Calculated properties

When the reaction ZnEt2 → ZnEt* + Et* (dissociative adsorption) on Mo(110) clean surface (1.12 nm² surface cell) is calculated with r2SCAN+rVV10 (remark: the saddle may be that of another motion), the Bader net atomic charge on the reacting Mo atom, transition state is 0.23 e, the Bader net atomic charge on the reacting Zn atom, transition state is 0.36 e and the Bader net atomic charge on the reacting C atom, transition state is -0.38 e.